Computed values

amorphous InGaZnO4 (cooled at 3 K/ps), H atom (neighbours In at 1.85 Å (which has 5 O), In at 2.04 Å (5 O); nearest O at 2.44 and 2.69 Å) at an O vacancy holding one H (charge +1; as H on metal; the missing O was bonded to 3 In; nearest metals In at 1.9 Å, In at 2.2 Å, In at 2.3 Å, Ga at 2.9 Å and Ga at 3.5 Å) by HSE06 on r2SCAN geometries (remark: such values missed their lab check, which had only other elements; a learned potential made the glass) -> NQCC C_Q for ²H 0.060 MHz, quadrupolar asymmetry 0.22